Calculated properties

Calculations on Tc on Hf's site in monoclinic HfO2 (P21/c) (charge -1, spin 1, about C1 symmetry, nucleus: Hf with 7 O at 2.04 to 2.24 Å, 3.15 Å from the atom with the most spin) with DD-PBE0 on HSE06 geometries yield an atomic spin population (Voronoi partitioning) of 0.002 electrons.
With r2SCAN on HSE06 geometries, we obtain for a substitutional Pt impurity at the Hf site (Pt_Hf) in HfZrO4 (Pc, #7) (polar orthorhombic phase, Hf and Zr in alternate (001) planes, charge -1, spin 1/2, about C1 symmetry, nucleus: Pt with 5 O at 2.02 to 2.20 Å, part of the defect and with the most spin) an atomic spin population (Voronoi partitioning) of 0.642 electrons.
With r2SCAN on HSE06 geometries, we obtain for a C–Al defect pair (C_O–Al_Zr) in m-ZrO2 (charge +2, spin 1/2, on the O site with 3 Zr at a mean 2.09 Å, about C1 symmetry, nucleus: C with 2 O at 1.34 to 1.38 Å, 1 Al at 1.94 Å and 1 Zr at 2.63 Å, part of the defect and with the most spin) an atomic spin population (Voronoi partitioning) of 0.518 electrons.
With DFT-HSE06, we obtain for a Te–Au defect pair (Te_Si–Au_Si) in diamond cubic Si (charge +1, spin 1, about C3v symmetry, nucleus: Si with 3 Si at 2.32 to 2.34 Å and 1 Au at 2.40 Å, 2.4 Å from the atom with the most spin, mean of 3 alike) (remark: the ground state is unsure) an atomic spin population (Voronoi partitioning) of 0.260 electrons, a PAW-sphere s spin population of the atom of 0.011 electrons, a site-projected net spin of p character (PAW sphere) of 0.096 electrons and an integrated d spin density inside the atomic PAW sphere of 0.005 electrons.
Calculations on Si on In's site next to interstitial H in zinc-blende InP (F-43m) (charge +1, spin 1/2, about C3v symmetry, nucleus: P with 4 In at 2.55 to 2.56 Å, 8.67 Å from the atom with the most spin, mean of 3 alike) with DFT-HSE06 (remark: this charge is never the stable one) yield an atomic spin population (Voronoi partitioning) of 0.014 electrons, a PAW-sphere s spin population of the atom of 0.001 electrons and a site-projected net spin of p character (PAW sphere) of 0.007 electrons.
With r2SCAN on HSE06 geometries, we obtain for a substitutional vanadium impurity at the Si site neighboring a substitutional Cl impurity at the C site in 4H-SiC (P6_3mc, #186) (4H polytype, charge +1, spin 3/2, on the quasi-cubic site of C and the quasi-cubic site of Si, about Cs symmetry, nucleus: C with 4 Si at 1.86 to 1.89 Å, 6.65 Å from the atom with the most spin, mean of 2 alike) an atomic spin population (Voronoi partitioning) of 0.016 electrons.
Calculations on a substitutional Pd impurity at the Ga site (Pd_Ga) in cubic GaP (charge 0, spin 3/2, about Td symmetry, nucleus: Ga with 4 P at 2.36 Å, 6.67 Å from the atom with the most spin, mean of 12 alike) with PBEsol on HSE06 geometries (remark: the ground state is unsure) yield an atomic spin population (Voronoi partitioning) of 0.000 electrons.
With DFT-HSE06, we obtain for a Mn–Cd defect pair (Mn_Ga–Cd_Ga) in wurtzite GaN (P6_3mc, #186) (charge -1, spin 2, about Cs symmetry, nucleus: Cd with 4 N at 2.17 to 2.22 Å, part of the defect, 3.1 Å from the atom with the most spin) an atomic spin population (Voronoi partitioning) of 0.001 electrons, a PAW-sphere s spin population of the atom of 0.002 electrons and an integrated d spin density inside the atomic PAW sphere of -0.002 electrons.
With r2SCAN on HSE06 geometries, we obtain for Mg on C's site next to a vacancy of C in C (Fd-3m) (charge -1, spin 3/2, about C2h symmetry, nucleus: C with 4 C at 1.53 to 1.55 Å, 2.41 Å from the atom with the most spin, mean of 4 alike, the lower in isotropic coupling's size of 2 such) (remark: the ground state is unsure) an atomic spin population (Voronoi partitioning) of 0.027 electrons.
With DD-PBE0 on HSE06 geometries, we obtain for a vacancy–F defect pair (V_O–F_O) in hexagonal La2O3 (P-3m1, #164) (charge -2, spin 3/2, on the O site with 6 La at a mean 2.73 Å and the O site with 4 La at a mean 2.39 Å, about Cs symmetry, nucleus: La with 6 O at 2.41 to 2.86 Å, 3.69 Å from the atom with the most spin) (remark: the ground state is unsure) an atomic spin population (Voronoi partitioning) of 0.195 electrons.
Calculations on a vacancy–Si defect pair (V_As–Si_As) in zinc-blende GaAs (charge -1, spin 1/2, about C1 symmetry, nucleus: Ga with 3 As at 2.48 to 2.49 Å, with the most spin) with DFT-HSE06 (remark: this charge is never the stable one) yield an atomic spin population (Voronoi partitioning) of 0.407 electrons, a PAW-sphere s spin population of the atom of 0.135 electrons, a site-projected net spin of p character (PAW sphere) of 0.173 electrons and an integrated d spin density inside the atomic PAW sphere of -0.001 electrons.
With DFT-HSE06, we obtain for a F–Al defect pair (F_O–Al_Ti) in tetragonal SrTiO3 (I4/mcm, #140) (charge +1, spin 1/2, on the O site with 4 Sr and 2 Ti at a mean 2.49 Å, about C1 symmetry, nucleus: F with 1 Al at 2.00 Å, 1 Ti at 2.20 Å and 2 Sr at 2.64 to 2.72 Å, part of the defect, 2.64 Å from the atom with the most spin) (remark: some of the distortion may be the host's own) an atomic spin population (Voronoi partitioning) of -0.003 electrons and a site-projected net spin of p character (PAW sphere) of -0.001 electrons.
With DFT-HSE06, we obtain for a C interstitial (C_i) in Ge-I (at the measured lattice, charge +1, spin 1/2, about C2v symmetry, nucleus: Ge with 4 Ge at 2.43 to 2.45 Å, 7.04 Å from the atom with the most spin, mean of 4 alike) an atomic spin population (Voronoi partitioning) of 0.004 electrons and a site-projected net spin of p character (PAW sphere) of 0.002 electrons.
With PBEsol on HSE06 geometries, we obtain for a substitutional Pd impurity at the Ti site (Pd_Ti) in rutile (TiO2) (charge +1, spin 1/2, about C1 symmetry, nucleus: Ti with 6 O at 1.82 to 2.19 Å, 2.19 Å from the atom with the most spin) (remark: a lower, rearranged state exists) an atomic spin population (Voronoi partitioning) of -0.013 electrons.
With r2SCAN on HSE06 geometries, we obtain for C on Si's site next to a vacancy of Si in α-quartz SiO2 (P3221) (charge -3, spin 1/2, about C1 symmetry, nucleus: C with 3 O at 1.20 to 1.35 Å, part of the defect, 8.78 Å from the atom with the most spin) (remark: HSE06, which gave the structure, may spread the hole too far) an atomic spin population (Voronoi partitioning) of 0.000 electrons.
With DFT-HSE06, we obtain for a vacancy–Zr defect pair (V_Al–Zr_Al) in wurtzite AlN (P6_3mc, #186) (charge -1, spin 1/2, about C1 symmetry, nucleus: Zr with 5 N at 1.93 to 2.52 Å, part of the defect, 4.27 Å from the atom with the most spin) an atomic spin population (Voronoi partitioning) of 0.001 electrons.
Calculations on W on In's site next to interstitial F in InGaZnO4 (P2/m) (Ga and Zn ordered in rows, charge +1, spin 1/2, on the In site with 6 O at a mean 2.19 Å, about Cs symmetry, nucleus: F with 2 In at 2.19 Å, 3 O at 2.21 to 2.46 Å and 1 Ga at 2.33 Å, part of the defect, 3.52 Å from the atom with the most spin) with DD-PBE0 on HSE06 geometries (remark: sensitive to the k-mesh) yield an atomic spin population (Voronoi partitioning) of -0.002 electrons.